First-principles data

amorphous 49.5HfO2·40.7TiO2·9.9Al2O3 by r2SCAN with HSE06's shift (remark: a learned potential made the glass) => calculated optical band gap (Tauc) 4.32 eV, refractive index (633 nm) 2.131
amorphous Si81Al10La9 oxide by HSE (remark: a learned potential made the glass) => calculated bandgap with tail states 6.08 eV
amorphous 76.6TiO2·14.3Nb2O5·9.1SiO2 by r²SCAN (remark: a learned potential made the glass) => dielectric constant κ (static) 23.6
Fe76Co13B11 glass by r²SCAN (remark: a learned potential made the glass) => mass density 7.620 g/cm^3, mean number of nearest neighbours 12.5, bond length averaged over all bonds 2.517 angstrom, formation energy relative to the pure elements 0.0641 eV atom⁻¹
amorphous 55SiO2·45MgO by r²SCAN (remark: a learned potential made the glass) => dielectric constant κ (static) 6.54
amorphous 78.8ZnO·21.2Ga2O3 by r²SCAN (remark: a learned potential made the glass) => dielectric constant κ (static) 12.5
amorphous 24.2Ta2O5·47.2BaO·18.6ZrO2·9.9SiO2 by r2SCAN+rVV10 (remark: a learned potential made the glass) => mass density 6.068 g/cm^3, E-modulus 58.5 GPa, average coordination number of the cations 6.26, bond length averaged over all bonds 2.348 angstrom, formation energy relative to the pure elements -3.27 eV atom⁻¹
amorphous Nb36Ge27Si21Ta16 oxide by r2SCAN+rVV10 (remark: a learned potential made the glass) => mass density 4.189 g/cm^3, E-modulus 61.8 GPa, average coordination number of the cations 4.75, bond length averaged over all bonds 1.839 angstrom, formation energy relative to the pure elements -2.60 eV atom⁻¹